Calculated properties

Compound, Case, Functional, d_min(Sn-Ni) [Å], d_min(Sn-Al) [Å], Bader charge on the tin solute [e], "Grain boundary expansion relative to the clean boundary, measured along the boundary normal [Å]"
Sn on the Al site at the Σ3 (112)[11̄0] symmetric tilt grain boundary of CsCl-type NiAl, 4.98 solute atoms per nm², r²SCAN, 2.48, 2.98, 0.19, 0.22